Calculated properties

Crystal & System & Theory & Remark & Result \\
\hline
Si-terminated tetragonal MoSi$_2$(112) surface with one Si atom at 2.5 Å depth replaced by Ge & - & BEEF-vdW on rescaled rev-vdW-DF2 geometries & the same calculation in rev-vdW-DF2 missed its lab check on pure metals & reaction energy ΔE for host + Ge(s) → Ge-substituted host + Si(s) 0.82 eV; solute segregation energy (zero at the corresponding site 4.4 Å deep, negative where this site is more stable) 0.13 eV \\
amorphous Si$_2$N$_2$O surface terminated with 1.7 NH$_2$, 3.4 OH and 3.4 NH groups per nm² & band of the antisymmetric Si-N stretch of NH bonded to two Si (mixed with the Si-O stretch of OH bonded to Si; 2 modes per cell), cell covering 1.2 square nanometres & r2SCAN+rVV10 & not checked against measurements; one small patch, and a learned potential made the glass & surface-normal component of the infrared intensity per cell 57 km/mol \\